* W3MoS7Se (Pm), bromine replacing sulfur (site 6 of 7), sublattice concentration 1/28: r²SCAN+rVV10 substitution energy 2.07 eV
* HfTiNi2Cu2In2 (P-4m2), tin replacing indium (site 1 of 2), sublattice concentration 1/8: SevenNet-l3i5 (machine-learned potential) substitution energy -0.24 eV
* Lu2MnSe4 (I41/amd), hafnium replacing lutetium, sublattice concentration 1/8: SevenNet-l3i5 (machine-learned potential) substitution energy 1.14 eV
* NiSeO4 (Cmcm), Nb substituting for Se, 1 in 6: r2SCAN substitution energy -5.95 eV
* MgZn3S4 (I-42m), Cl substituting for S, 1 in 16: HSE06 (remark: doubtful: it includes the strain energy of another functional's geometry) substitution energy 2.05 eV
* Mg2CuGa8 (Cmmm), Cd substituting for Ga (site 1 of 3), 1 in 24: PBEsol substitution energy 0.14 eV
* Y5Zn2Bi (I4/mcm), Zr substituting for Y (14-fold site), 1 in 20: optPBE-vdW (remark: doubtful: it includes the strain energy of another functional's geometry) substitution energy 0.74 eV
* V4AlC2 (Cmcm), selenium replacing carbon, sublattice concentration 1/12: HSE06 substitution energy 2.78 eV